r²SCAN+D3(BJ)-ATM gives W incorporated on the As sublattice (W_As) in BaMg2As2O8 (R-3) (1 of 8 replaced) a total magnetic moment per cell of 0.976 μB.

rVV10 predicts that Cr incorporated on the Sb sublattice (Cr_Sb) (3-fold site) in stibnite antimony(III) sulfide (1 of 16 replaced) has a total magnetic moment per cell of 3 μB and a max. atomic spin moment m_s of 2.730 μB.

GGA-PBEsol predicts that Cr substituting for Al in wurtzite AlN (P63mc) (1 in 36) has a total magnetic moment per cell of 3 μB and a max. atomic spin moment m_s of 2.310 μB.

GGA-PBEsol predicts that Al incorporated on the Zn sublattice (Al_Zn) (site 1 of 2) in MgZnSe2 (Cm) (+0.8% equibiaxial strain in (10-10) ∥ cubic {211}, replacing 1 in every 8) (remark: doubtful) has a total magnetic moment per cell of 0.209 μB and a max. atomic spin moment m_s of 0.017 μB.